Simulation summary

AgSc$_3$O [I4/mcm] by Boltzmann equation in r2SCAN (remark: without scattering by electrons; metallic, and in good metals electrons carry most of the heat; the lattice part leaves out scattering by electrons, so may be too high) → ratio of the best direction's lattice thermal conductivity to the worst's at 300 K by the Boltzmann equation in r2SCAN 1.18, lattice thermal conductivity in its worst direction at 300 K by the Boltzmann equation in r2SCAN 4.31 W/(m K), mean lattice thermal conductivity at 300 K by the Boltzmann equation in r2SCAN 4.57 W/(m K)
WGd$_6$O$_{12}$ [R-3] by Boltzmann equation in r2SCAN (remark: without scattering by spins) → ratio of the best direction's lattice thermal conductivity to the worst's at 300 K by the Boltzmann equation in r2SCAN 1.28, lattice thermal conductivity in its worst direction at 300 K by the Boltzmann equation in r2SCAN 3.64 W/(m K), mean lattice thermal conductivity at 300 K by the Boltzmann equation in r2SCAN 3.98 W/(m K), mean lattice thermal conductivity in r2SCAN at 300 K in grains of 50 nm 2.3 W/(m K)